Simulation summary

cubic Nb6 Sn1 Ta1 (Pm-3) was studied in r2SCAN meta-GGA, where its formation energy from the elements equals -0.15 eV per atom.

Within r2SCAN+rVV10, trigonal As2 Pt1 Rb2 S6 (P-3) is found to have a calculated minimum direct band gap of 1.50 eV and a calculated SOC-corrected band gap of 1.01 eV.

monoclinic Br1 O2 Rb2 (C2/m) was studied in r2SCAN+rVV10, where its single-crystal elastic constant C11 equals 23.2 GPa, its single-crystal elastic constant C12 equals 16.7 GPa, its single-crystal elastic constant C13 equals 15.1 GPa, its single-crystal elastic constant C22 equals 23.5 GPa, its single-crystal elastic constant C23 equals 16.2 GPa and its single-crystal elastic constant C33 equals 32.6 GPa.

Within r2SCAN meta-GGA, cubic Ga12 Mg1 (Im-3) is found to have a calculated density of 6.07 g/cm^3.

monoclinic Br8 Co2 Np1 (C2/m) was studied in r2SCAN+U+rVV10 shifted to the HSE06 gap, where its refractive index n along [010] at λ = 589 nm equals 2.14, its 589 nm refractive index along an indicatrix axis inclined at 45° to a equals 2.32 and its refractive index at 589 nm at 42° to the c axis equals 2.45.

monoclinic As3 C3 Nb4 Ti2 (C2/c) was studied in r2SCAN meta-GGA, where its Fermi-level density of states equals 0.25 per eV per atom.

tetragonal B2 Cr1 Mn5 Mo2 (P4/mbm) was studied in r2SCAN meta-GGA, where its volume equals 11.4 A^3/atom.

Within r2SCAN meta-GGA, tetragonal Ti1 Zn1 Zr1 (P4/nmm) is found to have a Zn–Zn nearest-neighbor distance of 2.61 Å, a Ti–Ti nearest-neighbor distance of 2.88 Å and a d_NN(Zr–Zn) of 2.96 Å.

monoclinic Mn1 O4 Ti1 (P21/c) was studied in HSE06 hybrid DFT, where its calculated E_g equals 2.39 eV.

orthorhombic Cu2 Mg1 Sr2 Zn1 (Ibam) was studied in r2SCAN meta-GGA, where its interband ε_2 at 0.5 eV equals 74, its interband ε_2 at 0.75 eV equals 33, its interband ε_2 at 1 eV equals 28, its interband ε_2 at 1.25 eV equals 22, its interband ε_2 at 1.5 eV equals 20 and its interband ε_2 at 2 eV equals 14.

tetragonal Fe3 Pd1 Rh2 (P4/mmm) was studied in r2SCAN meta-GGA, where its reflectance at 450 nm equals 57 %, its reflectance at 550 nm equals 55 %, its reflectance at 633 nm equals 56 % and its reflectance at 650 nm equals 56 %.

Within r2SCAN meta-GGA, Y2TaB6 (P6/mmm) is found to have a volume of 10.9 A^3/atom.